DFT results

## cubic BN (#216), point defect Ni_B, neutral, 3 unpaired electrons
HSE06 (partly with r²SCAN force constants) + T-matrix results
remark: not checked against measurements; leaves out scattering by the defect's spin or reorientation; from a small supercell, whose images affect the defect strongly
lowest-lying phonon scattering resonance frequency, phase-shift derived, sharp or broad: 7.4 THz

## monoclinic HfO2(001) film on an amorphous SiO2 substrate, O atom (bonded to 1 Si at 1.64 Å and 2 Hf at 2.17 to 2.27 Å; 2.1 Å from the defect's centre; 0.1 Å into the monoclinic HfO2 from the interface) at an O vacancy (charge +2; 0.7 Å into the monoclinic HfO2 from the interface) in a stack
PBEsol ΔSCF on HSE06 geometries results
remark: atoms' shifts narrowly missed their lab check; one small model of the interface
O 1s core-level shift relative to the mean binding energy inside the defect-free monoclinic HfO2: 1.85 eV
initial-state component of the O 1s CLS vs. the mean line in the interior of pristine m-HfO2: 1.21 eV
O 1s final-state shift relative to the mean line of the defect-free monoclinic HfO2 interior: 0.64 eV